First-principles data

[r2SCAN meta-GGA] MgCo6Zn6 (space group Immm): EFG tensor eigenvalue V_zz for Mg = -0.29 ×10²¹ V/m², EFG asymmetry (Mg) = 0.28, Mg quadrupolar coupling magnitude = 1.38 MHz, highest ν_NQR(Mg) = 0.409 MHz